CdZnTe2(001) [zincblende (100)]/tetragonal PbTiO3(100)
functional: r2SCAN+rVV10 with HSE06 band edges
valence band offset (CdZnTe2 relative to PbTiO3): 1.97 eV
conduction band offset (CdZnTe2 relative to PbTiO3): 0.645 eV